- tetragonal YLa₂MgO (P4/mmm, #123), La(Mg)× defect, supercell of 40 atoms: TM density of states within about 0.4 eV of the Fermi level 0.876 states/eV per atom
- tetragonal ZnZr₄Mg (P4/mmm, #123), Sc(Zr) defect (next to 4 Mg and 8 Zr), substituted fraction x = 1/16: r²SCAN density of states within about 0.4 eV of the Fermi level 0.821 states/eV per atom
- HfO2 (Pca21), H substituting for O (4-fold site), 12.5% H: HISS calculated widest gap near the Fermi level 3.926 eV, calculated gap between filled and empty levels 1.205 eV, net spin moment of the cell 1 μB, largest spin moment on one atom 0.087 μB [lab value: undoped HfO2 (phase not stated): band gap = 5.8 eV]
- monoclinic Cu₆Mg₆Ca (C2/m, #12), Zn(Cu) defect (site 2 of 2), substituted fraction x = 1/12: HSE06 density of states within about 0.4 eV of the Fermi level 0.330 states/eV per atom
- Sb2Se2Te (R-3m), Au substituting for Sb, 1 in 26: r²SCAN+rVV10 lattice constant a 4.101 Å, lattice constant c 29.47 Å, mean distance from the doped site to its 6 nearest neighbours 2.863 Å, change in volume per atom -1.428 %
- trigonal SrLi₂Se₂ (11-20) surface (P-3m1, #164), 10.7-Å-thick slab: HSE06 electron affinity 1.8 eV
- rhombohedral Cu₂Co₅ (11-20) surface (R-3m, #166), 6.2-Å-thick slab: LDA density of states within about 0.2 eV of the Fermi level 1.103 states/eV per atom, spin polarisation near the Fermi level -66.93 %, largest spin moment on one atom 1.832 μB
- SnCu₃, (001)-oriented film, ~10 Å thick, outermost Sn replaced by In: HSE06 (remark: doubtful) work function 4.3 eV